Formula & Symmetry & Case & Method & Remark & Substitution energy [eV] \\
\hline
AlB2-type TiB$_{2}$ & P6/mmm & S-for-B substitution, sublattice concentration 1/16 & TPSS & doubtful: it includes the strain energy of another functional's geometry & 4.52 \\
Pt$_{5}$PdZn$_{2}$ & Pbam & Cu-for-Zn substitution, sublattice concentration 1/8 & PET-MAD-S 1.6 (machine-learned potential) & - & 1.01 \\
AsS$_{2}$ & P2$_{1}$ & vanadium-for-As substitution (site 3 of 4), sublattice concentration 1/8 & rVV10 & - & -0.94 \\
BaRhAl$_{6}$ & P4/mmm & Tl-for-Al substitution (next to 5 Al), sublattice concentration 1/24 & DFT-LDA & doubtful: it includes the strain energy of another functional's geometry & 0.03 \\
V$_{4}$ZnGeC$_{2}$ & P$\bar{6}$m2 & S-for-C substitution, sublattice concentration 1/8 & mBEEF & doubtful: it includes the strain energy of another functional's geometry & 1.23 \\
cubic antiperovskite Sr$_{3}$NBi & - & P-for-N substitution, sublattice concentration 1/7 & hybrid DFT (HSE06) & doubtful: it includes the strain energy of another functional's geometry & -0.34 \\
Ca$_{2}$PtNi$_{3}$ & R$\bar{3}$m & Ba-for-Ca substitution, sublattice concentration 1/8 & MACE-MPA-0 (machine-learned potential) & - & 1.31 \\
Pb$_{5}$Ge$_{3}$O$_{11}$ & P3 & Sb-for-Pb substitution (site 7 of 9), sublattice concentration 1/15 & r2SCAN+rVV10 & - & 1.92 \\
TiSnTaSe$_{6}$ & P3m1 & Pb-for-Sn substitution, sublattice concentration 1/4 & optB88-vdW & doubtful: it includes the strain energy of another functional's geometry & 1.15 \\
TaTi$_{2}$C$_{3}$ & P$\bar{3}$m1 & P-for-C substitution (next to 3 Ta and 3 Ti), sublattice concentration 1/12 & DFT (r2SCAN) & - & 1.73 \\
Cu$_{3}$Al & Pmmn & Ge-for-Cu substitution (site 1 of 2), sublattice concentration 1/24 & hybrid DFT (HSE06) & - & 0.41 \\
Sn$_{2}$Sb$_{2}$Te$_{5}$ & P$\bar{3}$m1 & Bi-for-Sb substitution, sublattice concentration 1/8 & r2SCAN+rVV10 & - & -0.34 \\